Simulation summary

Calculations on the (010) surface of HfVSi₄ [Amm2, No. 38] (3.6-Å-thick slab) with DFT (PBE) yield an average DOS within approximately ±0.2 eV of the Fermi level of 1.242 states/eV per atom.
Calculations on a substitutional Sc impurity at the Sr site (Sc_Sr) in Sr₂ZnN₂ [I4/mmm, No. 139] (1 in every 10 substituted) with DFT (r2SCAN) yield a cell length a of 3.795 Å, a c-axis length of 12.68 Å, an average distance from the dopant site to its 5 nearest neighbors of 2.379 Å and a change in average atomic volume of -4.275 %.